{"formula": "ZnAg2Tc", "sg": "P4/nmm", "xc": "r²SCAN", "density [g/cm³]": 10.04, "energy above competing phases [meV/atom]": 20, "cohesive energy [eV/atom]": 3.40, "states at Fermi level [per eV per atom]": 0.33}
{"formula": "Be4BaO5", "sg": "C2", "xc": "r²SCAN", "bulk modulus [GPa]": 149}
{"formula": "Nb5BaO8", "sg": "P4/m", "xc": "r²SCAN", "magnetic moment [μB per atom]": 0.00}
{"formula": "Bi2CaTeSe3", "sg": "P3m1", "xc": "r²SCAN", "volume [Å³ per atom]": 30.5}
{"formula": "PdFeBi2O6", "sg": "P-1", "xc": "r2SCAN+U+rVV10", "largest atomic moment [μB]": 3.81, "magnetisation [T]": 0.00, "lead of parallel spins over the best other order [meV per magnetic atom]": -34}
{"formula": "Cu3SiO5", "sg": "Cmmm", "xc": "r²SCAN", "magnetic moment [μB per atom]": 0.00}
{"formula": "ZnAg4S3", "sg": "P1", "xc": "r2SCAN+rVV10", "formation energy [eV per atom]": -0.26}
{"formula": "VSe2", "sg": "Pa-3", "xc": "r2SCAN+rVV10", "density [g/cm³]": 5.76, "cohesive energy [eV/atom]": 4.27}
{"formula": "AlInMnCrTi4", "sg": "R3m", "case": "(02-21) slab", "xc": "r²SCAN", "surface energy [J/m²]": 2.04}
{"formula": "IrTh3H4O4", "sg": "Amm2", "xc": "r2SCAN+rVV10", "energy above competing phases [meV/atom]": 29, "states at Fermi level [per eV per atom]": 0.24}
{"formula": "Cu3SrBa2O7", "sg": "Pmmm", "case": "(102) slab", "xc": "r²SCAN", "surface energy [J/m²]": 0.91}
{"formula": "CuY", "sg": "Cmcm", "xc": "r²SCAN", "density [g/cm³]": 5.88, "energy above competing phases [meV/atom]": 11, "cohesive energy [eV/atom]": 4.24, "states at Fermi level [per eV per atom]": 0.83}
{"formula": "Cs9In5Si7O26", "sg": "P1", "xc": "r2SCANh", "computed least direct gap [eV]": 1.97, "density [g/cm³]": 4.97, "energy above competing phases [meV/atom]": 97}
{"formula": "MoGaSbSe5", "sg": "P-3", "xc": "r2SCAN+rVV10", "formation energy [eV per atom]": -0.53}
{"formula": "CoYSr2O5", "sg": "P21/c", "xc": "r2SCAN+U", "density [g/cm³]": 5.01, "energy above competing phases [meV/atom]": 43}
{"formula": "NiCa4O5", "sg": "C2/m", "xc": "r2SCAN+U", "density [g/cm³]": 3.89, "energy above competing phases [meV/atom]": 58}
{"formula": "MnTa7Ti4", "sg": "P4/mmm", "xc": "PBEsol", "volume [Å³ per atom]": 16.6}
{"formula": "Ca2OTe", "sg": "Cmcm", "xc": "r²SCAN", "formation energy [eV per atom]": -2.46}
{"formula": "TaCuSr2O6", "sg": "Fm-3m", "xc": "r²SCAN", "largest atomic moment [μB]": 1.03, "magnetisation [T]": 0.00, "lead of parallel spins over the best other order [meV per magnetic atom]": -117}
{"formula": "YZrAsS5", "sg": "P21", "xc": "r2SCAN+rVV10", "density [g/cm³]": 4.24, "energy above competing phases [meV/atom]": 59, "cohesive energy [eV/atom]": 5.05}
{"formula": "Mo7Si5", "sg": "P1", "xc": "the learned potential PET-MAD, at its own relaxed structure and not DFT's", "volume in a learned potential, at its own relaxed structure [Å³ per atom]": 14.44, "formation energy in a learned potential, at its own relaxed structures [eV per atom]": -0.223, "energy above rivals in a learned potential, at its own relaxed structures [meV per atom]": 187}
{"formula": "SiP2N4S", "sg": "Pmmn", "xc": "r2SCAN+rVV10", "formation energy [eV per atom]": -0.37}
{"formula": "Co3TcV2Si2", "sg": "Pn-3m", "xc": "r²SCAN", "volume [Å³ per atom]": 11.7}
{"formula": "Pd2NiO5", "sg": "P-3", "xc": "r2SCAN+U", "remark": "the magnetic order is undecided", "largest atomic moment [μB]": 1.65, "magnetisation [T]": 0.00, "lead of parallel spins over the best other order [meV per magnetic atom]": -4}